We ran r2SCAN meta-GGA on Ge2Si3C2 (R3m) (at 2 GPa) and found that its change in volume is -1.705 %.
We ran rVV10 on TlPN2 (Fd-3m) (on the lattice of CsPN2) and found that its lowest optical phonon at the zone centre (negative if imaginary) is -193.8 cm⁻¹.
When Cd2STe (Pmn2_1) (at 0.5 GPa) is calculated with HSE06 hybrid DFT (remark: without LO-TO splitting), the highest zone-center phonon frequency is 271 cm⁻¹.
When CoNi2 (I4/mmm) (+0.5% biaxial strain in the (001) plane) is calculated with EAM (force field), the energy relative to the unstrained cell is 0.380 meV/atom and the mean in-plane stress, positive in tension is 1.047 GPa.
We ran AM05 on Mg6Ga3SiGe2 (C2) (remark: doubtful: it includes the strain energy of another functional's geometry) and found that its formation energy is -0.14 eV per atom.
When W2ZnO4 (Fd-3m) (-0.75% biaxial strain in the (111) plane) is calculated with PET-MAD-S 1.6 (machine-learned potential), the lowest optical phonon at the zone centre (negative if imaginary) is -503.5 cm⁻¹.
We ran DFT (PBEsol) on BaCa2Bi2 (P-3m1) and found that its elastic Debye temperature is 168.3 K.
We ran HSE06 hybrid DFT on K2BaTa2O7 (I4/mmm) (at 8 GPa) and found that its volume is 13.8 Å³ per atom.
When Mg4RhCu (I422) (+2.25% shear strain between [110] and [001]) is calculated with DFT (PBEsol), the lowest optical phonon at the zone centre (negative if imaginary) is 105.6 cm⁻¹.
We ran PBEsol+DMFT on ZrMo3CN3 (P3m1) (on the lattice of TiMo3CN3) and found that its largest lasting moment of a d shell in the paramagnet is 0.094 μB, its largest instantaneous moment of a d shell is 1.699 μB and its mass enhancement of the quasiparticles is 1.080.
When HfTi2Pt4As4 (I-42m) is calculated with r2SCAN meta-GGA, the formation energy is -0.85 eV per atom.
When SrMgIn3 (I-4m2) is calculated with DFT (PBEsol), the formation energy is -0.35 eV per atom.
When LiIrIn2 (Fm-3m) is calculated with PET-OMAD-S (machine-learned potential), the longitudinal speed of sound in a polycrystal is 3.883 km/s, the transverse speed of sound in a polycrystal is 1.887 km/s and the elastic Debye temperature is 246.8 K.
When LaYTa2O8 (P2) (+2.4% biaxial strain in the (001) plane, other dimensions held) is calculated with HSE06+BSE (remark: doubtful), the binding energy of the lowest direct exciton is 1.020 eV and the refractive index at 589 nm with excitons is 2.164.
We ran HSE06+D3(BJ) on AlPSiSe (P3m1) (on the lattice of AlAsSiSe) and found that its calculated band gap is 1.44 eV.
When NiAu (P4/nmm) (at 2 GPa) is calculated with LDA+SOC, the density of states within about 0.2 eV of the Fermi level is 1.173 states/eV per atom, the largest spin moment on one atom is 0.433 μB and the largest orbital moment on one atom, in size is 0.049 μB.